First-principles data

Task: estimate the HSE06-D3(BJ)//r²SCAN+rVV10 with a ωB97M-V cluster correction result for the reaction O-AlMe2* + glycol → O-AlMe(OCH2CH2OH)* + CH4 (co-reactant's ligand exchange; following O-H* + AlMe3 → O-AlMe2* + CH4; the grafted Al is bonded to one O and one OH of the surface) on α-cristobalite SiO2(101) with 4.9 single silanols per nm² (1.63 nm² cell) (remark: r2SCAN+rVV10 missed its lab check on barriers).
Answer: activation barrier (from the adsorbed state) 0.90 eV, transition-state energy (relative to the separated reactants) -0.31 eV and reverse barrier (from the adsorbed products) 1.45 eV